Simulation summary

Compound & Symmetry & Theory & Remark & Direct-transition absorption onset at α = 1 × 10⁴ cm⁻¹ [eV] & Calculated onset energy in excess of the band gap Eg [eV] & Direct-transition absorption onset at α = 10 × 10⁴ cm⁻¹ [eV] & Absorption coefficient at 589 nm from direct transitions [per μm] & Ideal PCE at 0.5 μm absorber thickness (direct transitions only) [%] \\
\hline
rhombohedral IrNdBa3O6 & R-3c & r²SCAN shifted to the HSE06 gap & 4f levels left out & 3.10 & 0.05 & 3.34 & 0.00 & 3.4 \\
trigonal Sr10O25P6 & P3 & r²SCAN shifted to the HSE06 gap & - & 4.43 & 0.18 & 7.83 & 0.00 & 0.0 \\
tetragonal Na2CsPS4 & I-42m & r²SCAN+rVV10 shifted to the HSE06 gap & - & 4.42 & 0.63 & 5.30 & 0.00 & 0.0 \\
Cs3Ho3NpS8 & R-3m & r²SCAN+rVV10 shifted to the HSE06 gap & 4f levels left out & 2.96 & 0.13 & 3.87 & 0.00 & 4.2 \\
monoclinic Cs2GeO2S & C2/m & r²SCAN+rVV10 shifted to the HSE06 gap & - & 4.76 & 0.39 & 5.50 & 0.00 & 0.0 \\
triclinic VZr9O20 & P1 & r²SCAN+U shifted to the HSE06 gap & - & 4.14 & 0.94 & 5.75 & 0.00 & 0.2 \\
monoclinic Ga2MgF6 & C2/c & r²SCAN shifted to the HSE06 gap & - & 5.50 & 0.04 & 5.98 & 0.00 & 0.0 \\
fenaksite (FeNaKSi4O10) & - & r²SCAN+U shifted to the HSE06 gap & - & 5.62 & 2.43 & 6.94 & 0.00 & 0.2 \\
trigonal Mn2Li14S9 & P-3 & r²SCAN shifted to the HSE06 gap & - & 4.14 & 0.31 & 5.28 & 0.00 & 0.0 \\
tetragonal Rb2TeF6 & I4/m & r²SCAN shifted to the HSE06 gap & - & 5.53 & 0.07 & 5.54 & 0.00 & 0.0 \\
monoclinic C6H4CsNO3 & P2_1/c & r²SCAN+rVV10 shifted to the HSE06 gap & - & 3.82 & 0.05 & 3.87 & 0.00 & 0.2 \\
MnV4O12 & C2 & r²SCAN+U shifted to the HSE06 gap & - & 3.13 & 0.27 & 3.50 & 0.00 & 3.7 \\